DFT results

IrZn₄ [Im3̄m]
functional: r2SCAN
L*: 69
CIE 1976 a* coordinate: 5
CIELAB b*: 2
C* (CIELAB color): 6

Mo₄TaTi [Cmmm]
functional: r2SCAN
L*: 80
CIE 1976 a* coordinate: 1
CIELAB b*: -2
C* (CIELAB color): 2

CaGaMg₃ [P2₁/m]
functional: r2SCAN
L*: 86
CIE 1976 a* coordinate: -1
CIELAB b*: -1
C* (CIELAB color): 2

Ag5Ga3 [Pmm2]
functional: r2SCAN
L*: 90
CIE 1976 a* coordinate: 1
CIELAB b*: 2
C* (CIELAB color): 2

AlC₂V₄ [Cmcm]
functional: r2SCAN
L*: 77
CIE 1976 a* coordinate: -1
CIELAB b*: 1
C* (CIELAB color): 1

PSe₂Zr₂ [R3̄m]
functional: r2SCAN+rVV10
L*: 63
CIE 1976 a* coordinate: 5
CIELAB b*: -5
C* (CIELAB color): 7

Pt₂Y₂Zr [P4/mbm]
functional: r2SCAN
L*: 78
CIE 1976 a* coordinate: -1
CIELAB b*: 5
C* (CIELAB color): 5

ZrCuAuAl [P-6m2]
functional: r2SCAN
L*: 76
CIE 1976 a* coordinate: -2
CIELAB b*: 1
C* (CIELAB color): 2

Au3In [I4/mmm]
functional: r2SCAN
L*: 89
CIE 1976 a* coordinate: 0.00
CIELAB b*: 6
C* (CIELAB color): 6

SrCu2Ag3 [P6/mmm]
functional: r2SCAN
L*: 88
CIE 1976 a* coordinate: 3
CIELAB b*: 15
C* (CIELAB color): 15

AgCu₄Hf [F4̄3m]
functional: r2SCAN
L*: 81
CIE 1976 a* coordinate: 4
CIELAB b*: 3
C* (CIELAB color): 5

FeIrSb₂Ti₂ [R3m]
functional: r2SCAN
L*: 74
CIE 1976 a* coordinate: -2
CIELAB b*: -2
C* (CIELAB color): 3

GaNiSr₂ [R3m]
functional: r2SCAN+rVV10
L*: 82
CIE 1976 a* coordinate: -3
CIELAB b*: 6
C* (CIELAB color): 7

Rh2Al8Ge [C2/m]
functional: r2SCAN
L*: 82
CIE 1976 a* coordinate: 1
CIELAB b*: -2
C* (CIELAB color): 2

AgLaPd [Pmma]
functional: r2SCAN
L*: 72
CIE 1976 a* coordinate: -2
CIELAB b*: -3
C* (CIELAB color): 4

Al₆CaPt [P4/mmm]
functional: r2SCAN
L*: 78
CIE 1976 a* coordinate: -4
CIELAB b*: -2
C* (CIELAB color): 5